First-principles data

Within r2SCAN meta-GGA, the (20-1) surface of Cu2In2Se3S (space group C2) is found to have a surface energy per unit area of 0.45 J/m^2.

SrPdSnSb(1 3 1) (space group Cmcm, no. 63) was studied in r²SCAN+rVV10, where its surface energy per unit area equals 0.71 J/m^2.

Within r2SCAN meta-GGA, the (001) surface of TaNb2VTe8 (space group P-1) is found to have a surface energy per unit area of 0.06 J/m^2.

CsSbTeO6(0 1 3) (space group Imma, no. 74) was studied in r2SCAN meta-GGA (remark: may be polar), where its surface energy per unit area equals 1.24 J/m^2.

Within r2SCAN meta-GGA, Tc2Fe3Ga3(1 1 4) (space group Immm, no. 71) is found to have a surface energy per unit area of 1.41 J/m^2.

Within r²SCAN+rVV10, HoInO3(10-10) (space group P63cm, no. 185) is found to have a surface energy per unit area of 1.45 J/m^2.

Within r2SCAN meta-GGA, K2CrO4(0 1 1) (space group Pnma, no. 62) (no spin) is found to have a surface energy per unit area of 0.34 J/m^2.

Within r²SCAN+rVV10, Al2BiSb(2 1 1) (space group P-4m2, no. 115) is found to have a surface energy per unit area of 0.76 J/m^2.

RbPO2F2(2 1 0) (space group Pnma, no. 62) was studied in DFT (PBEsol), where its surface energy per unit area equals 0.09 J/m^2.

Lu4Hf3O12(1 1 2) (space group P-1, no. 2) was studied in r2SCAN meta-GGA, where its surface energy per unit area equals 1.03 J/m^2.

Within r2SCAN meta-GGA, Nd2Zn15Ge2(10-10) (space group R-3m, no. 166) is found to have a surface energy per unit area of 1.02 J/m^2.

Within r2SCAN meta-GGA, BeSiSb2(1 0 2) (space group I-42d, no. 122) is found to have a surface energy per unit area of 0.85 J/m^2.

LiNb2O5(1 1 -2) (space group Cc, no. 9) was studied in r2SCAN meta-GGA, where its surface energy per unit area equals 0.85 J/m^2.

Y3VO6(21-34) (space group R-3, no. 148) was studied in r2SCAN meta-GGA, where its surface energy per unit area equals 1.30 J/m^2.

Ni4Nb2O9(10-11) (space group P-3c1, no. 165) was studied in r²SCAN+U, where its surface energy per unit area equals 1.24 J/m^2.

Within r²SCAN+rVV10, the (110) surface of Ba(O2)2 (space group C2/c) is found to have a surface energy per unit area of 0.39 J/m^2.

Within r²SCAN+rVV10, Ga2BiAs(1 1 6) (space group I-42d, no. 122) is found to have a surface energy per unit area of 0.74 J/m^2.

Within r2SCAN meta-GGA, CuAl5S8(0 0 1) (space group P-42m, no. 111) is found to have a surface energy per unit area of 0.32 J/m^2.

Within r2SCAN meta-GGA, the (110) surface of AgOF (space group P-1) is found to have a surface energy per unit area of 0.27 J/m^2.

Th5Pd2(2 0 1) (space group C2/c, no. 15) was studied in r2SCAN meta-GGA, where its surface energy per unit area equals 1.18 J/m^2.

Within r2SCAN meta-GGA, TbCuAsH(1 1 3) (space group P4/nmm, no. 129) is found to have a surface energy per unit area of 1.11 J/m^2.

Hf3Zr9O4(01-15) (space group R32, no. 155) was studied in r2SCAN meta-GGA, where its surface energy per unit area equals 2.11 J/m^2.

Within r2SCAN meta-GGA, NbGe2(10-11) (space group P6222, no. 180) is found to have a surface energy per unit area of 1.47 J/m^2.

Ba5Bi3O(3 0 1) (space group I4/mcm, no. 140) was studied in r2SCAN meta-GGA, where its surface energy per unit area equals 0.48 J/m^2.